Within ωB97M-V/C-PCM//B3LYP-D4, the wet-etch step in which aqueous F⁻ breaks the SiH₂-Si bond on a Si(100)-like edge of the H-capped Si10 cage (with 3 extra water molecules treated explicitly, 1 mol L⁻¹ etchant, direct pathway involving no adduct) (remark: this method missed its lab check) is found to have a free energy of the pre-reaction complex with respect to the isolated reactants at 25 °C of 41.7 kJ/mol, a ΔG(TS1) vs. separated reactants (Si-F forms, Si-Si breaks, 25 °C) of 83.8 kJ/mol, a ΔG of the intermediate vs. separated reactants (bond broken, new group bound to the center, 25 °C) of 65.8 kJ/mol, a G(TS2) − G(separated reactants) for the Si–O bond-forming and H-transfer step at 25 °C of 88.7 kJ/mol and a product-complex free energy at 25 °C, referenced to the free reactants of -22.5 kJ/mol.
HF-induced splitting of Zr(OH)₃-OZr(OH)₃ (ZrO₂ model cluster) at its Zr–O bond under aqueous conditions (microsolvated by 3 extra waters, 1 mol/L etchant, metal binds the entering ligand first) was studied in LC-ωPBE-D3(BJ)/SMD//B3LYP-D4 (remark: this method missed its lab check; includes the metal's uptake of water; the metal may hold too few waters; forms with a further bridge, which can be much lower, were left out), where its free energy of the pre-reaction complex with respect to the isolated reactants at 25 °C equals -67.5 kJ/mol, its free energy of the Zr–F bond-forming transition state TS1 relative to the isolated reactants at 25 °C equals -51.3 kJ/mol, its Gibbs energy with respect to the infinitely separated reactants of the intermediate with the bond intact and a new group other than water coordinated to the metal at 25 °C equals -123.4 kJ/mol, its ΔG of TS2 vs. separated reactants (Zr–O cleavage, 25 °C) equals -69.3 kJ/mol and its product-complex free energy at 25 °C, referenced to the free reactants equals -90.5 kJ/mol.
Within ωB97M-V/SMD//B3LYP-D4, the aqueous cleavage of the Si-O bond of Si(CH2SiH3)(OH)2-OSiH3 (a cluster model of a low-k film or a silane's monolayer) by H3PO4 (3 extra explicit H2O, [etchant] = 1 M, associative pathway) (remark: this method missed its lab check) is found to have a free energy of the pre-reaction complex with respect to the isolated reactants at 25 °C of 16.4 kJ/mol, a free energy of the Si–O bond-forming transition state TS1 relative to the isolated reactants at 25 °C of 62.2 kJ/mol, a Gibbs free energy of the first intermediate (adduct) relative to the separated reactants at 25 °C of 60.1 kJ/mol, a ΔG of TS2 vs. separated reactants (H transfer, 25 °C) of 69.1 kJ/mol, a G(INT2, adduct) − G(separated reactants) at 25 °C of 63.7 kJ/mol and a Gibbs free energy at 25 °C of the 3rd activated complex (Si-O bond scission plus 2 hydrogen transfers) minus that of the isolated reactants of 88.4 kJ/mol.
Within ωB97M-V/C-PCM//B3LYP-D4, the acid hydrolysis of the Si-O bond in the silicon oxynitride cluster model Si(NH₂)₃-OSiH₃ by aqueous H₃O⁺ (3 extra explicit H2O, [etchant] = 1 M, associative pathway) (remark: this method missed its lab check) is found to have a free energy of the pre-reaction complex with respect to the isolated reactants at 25 °C of -25.5 kJ/mol, a free energy of the Si–O bond-forming transition state TS1 relative to the isolated reactants at 25 °C of -4.0 kJ/mol, a Gibbs free energy of the first intermediate (adduct) relative to the separated reactants at 25 °C of -27.9 kJ/mol, a G(TS2, 3 H transfers) − G(separated reactants) at 25 °C of 2.6 kJ/mol, a G(INT2, adduct) − G(separated reactants) at 25 °C of -83.4 kJ/mol and a TS3 free energy relative to infinitely separated reactants (Si–O bond-forming step with 2 H transfers, T = 25 °C) of -8.7 kJ/mol.